Computed values

formula  space group  theory  result
LiAgZnS2  P2/m, #10  r2SCAN+rVV10  net spin moment 0.00 μ_B/atom
ilmenite sodium metaantimonate  -  DFT-r2SCAN  electronic dielectric constant 3.10; wavenumber of the softest optical phonon 156 cm-1; highest zone-centre phonon wavenumber with the longitudinal-optical (LO) correction 693 cm-1; frequency ω for in-phase motion of sodium and its periodic copies 204 cm-1